| Compound | Case | Method | Remark | log10 θ_mol,eq (fractional, non-reactive) at 250 °C |
|---|---|---|---|---|
| amorphous SiO2 surface bearing 4.1 OH groups per nm² | bis(ethylcyclopentadienyl)ruthenium adsorbed on a full inhibitor layer of trimethoxy(phenyl)silane (bound by SiPh(OMe)3 + H* → SiC8H11O2* + CH4O; 2.1 per nm²), less one molecule per cell,, surface cell area 1.45 nm², p = 10 Pa | transition-state theory on HSE06-D3(BJ)//r2SCAN+rVV10 | not checked against measurements; one patch of a glass that a learned potential made; the reference layer relaxed to a lower form; the slab has a lower form; with estimated vibrations | -5.1 |